Calculated properties

- W3Re (P42/mmc): RPBE DOS near EF (about ±0.2 eV) 0.737 states/eV per atom
- Co3Li2NaO6 (C2/m): PBEsol (remark: doubtful) directional harmonic mean hole mass ⟨1/mh*⟩⁻¹ 4.631 m0